r²SCAN run on Ti2CaO5 (space group P-1, #2) finished: computed E_g = 3.30 eV
LDA run on BiBaLiCl6 (space group P312, #149) finished: computed E_g = 3.68 eV